DFT results

Q: What does r2SCAN with HSE06 band edges give for an interstitial Mn atom in hexagonal lanthanum sesquioxide (space group P-3m1, No. 164) (remark: a lower state may be missing; a charge may not be stable; a further charge may be stable)?
A: The lowest stable charge is -5 e.